Formula	Symmetry	Method	Remark	ΔE vs. P-62m order [meV/atom]
hexagonal CrWN2 (chromium tungsten nitride)	P-6m2	MACE-MPA-0 (machine-learned potential)	-	30.73
hexagonal TaNbN2 (tantalum niobium nitride)	P-6m2	r²SCAN	doubtful: it includes the strain energy of another functional's geometry	-0.801